First-principles data

At the DFT (LDA) level, a neutral Ga vacancy defect (site 5 of 5) in InGa<sub>5</sub>N<sub>5</sub>Sb [P3m1] (36-atom simulation cell) shows a DOS within ~0.4 eV of E<sub>F</sub> of 0.155 states/eV per atom.

At the SCAN+rVV10 level, a neutral La vacancy in La2Pd2Cu [Immm] (40-atom cell) shows a DOS within ~0.4 eV of E<sub>F</sub> of 0.665 states/eV per atom.

According to DFT-HSE06, a vanadium atom occupying a Hf lattice site in HfAsP [P4/nmm] (substitution level 1/8) has a DOS within ~0.4 eV of E<sub>F</sub> of 0.254 states/eV per atom.

According to HSEsol, Zr4C3P [P63/mmc] has a DOS within ~0.4 eV of E<sub>F</sub> of 0.159 states/eV per atom.